DFT results

## Co2GaGe2(01-11) (P-3m1), terminated by Ge over Co
r2SCAN meta-GGA results
Ge surface-atom displacement along the outward normal, referenced to the slab center: -0.18 Å

## Sr5InGe2 (I4/mcm), (101) surface, ending in half a plane of Sr over half a plane of In, half a plane of Sr and Ge
r2SCAN meta-GGA results
Sr surface-atom displacement along the outward normal, referenced to the slab center: -0.14 Å

## Ba2OTe(100) (P4/nmm), terminated by Ba2OTe over Ba2OTe
r2SCAN+rVV10 results
O surface-atom displacement along the outward normal, referenced to the slab center: -0.10 Å
Te surface-atom displacement along the outward normal, referenced to the slab center: -0.12 Å

## alpha-VO(TeO3) (P21/c), (010) surface, terminated by O over V, Te and O
r2SCAN+U results
O surface-atom displacement along the outward normal, referenced to the slab center: 0.53 Å

## Pr5B2C5(100) (P4/ncc), terminated by Pr over C and B
r2SCAN meta-GGA results
Pr surface-atom displacement along the outward normal, referenced to the slab center: -0.18 Å

## Sc3Rh4Zn(0001) (R-3m), terminated by a half layer of Zn over Rh
r2SCAN meta-GGA results
Zn surface-atom displacement along the outward normal, referenced to the slab center: -0.20 Å

## AgGeTaO5(110) (C2/c), terminated by O over AgGe
r2SCAN meta-GGA results
O surface-atom displacement along the outward normal, referenced to the slab center: -0.12 Å

## CaPt4Au(100) (F-43m), terminated by a half layer of Ca over 2 Pt
r2SCAN meta-GGA results
Ca surface-atom displacement along the outward normal, referenced to the slab center: -0.21 Å